Computed values

Au7AgBa2 (P-4m2) by r2SCAN -> barium electric field gradient (Vzz) 1.95 ×10²¹ V/m², electric field gradient asymmetry η at the barium nucleus 0.60, Ba NQCC (absolute value) 11.2 MHz, maximum barium nuclear quadrupole resonance (NQR) frequency 5.91 MHz, silver electric field gradient (Vzz) 6.17 ×10²¹ V/m², electric field gradient asymmetry η at the silver nucleus 0.00
Zn4RuMg (Immm) by r2SCAN -> mean Bader effective charge QB of Mg 1.59 e, mean Bader effective charge QB of Ru -0.86 e, mean Bader effective charge QB of Zn -0.18 e